Calculations on the point defect $\mathrm{V_{Ir}}^{0}$ in Cl$_{6}$CuIr (C2/m) (32 atoms per supercell) with r2SCAN+D3(BJ) yield an average outward relaxation of the first-neighbor shell around the defect of 0.159 angstrom and a maximum change in position of a host atom of 0.439 angstrom.
Calculations on a neutral Se-on-Ag antisite (site 3 of 3) in Ag5SnSe6 (C2/m) (36-atom cell) with r²SCAN yield an average outward relaxation of the first-neighbor shell around the defect of 0.058 angstrom and a maximum change in position of a host atom of 0.142 angstrom.
With GGA-PBEsol, we obtain for the point defect $\mathrm{V_{Rb}}^{0}$ (site 2 of 2) in Rb$_{2}$O (rubidium monoxide) (R$\bar{3}$m) (24 atoms per supercell) an average outward relaxation of the first-neighbor shell around the defect of 0.032 angstrom and a maximum change in position of a host atom of 0.784 angstrom.
With r²SCAN, we obtain for the point defect $\mathrm{V_{Zn}}^{0}$ (site 1 of 3) in CaSr$_{2}$Zn$_{9}$ (C2/m) (36 atoms per supercell) an average outward relaxation of the first-neighbor shell around the defect of 0.103 angstrom and a maximum change in position of a host atom of 0.254 angstrom.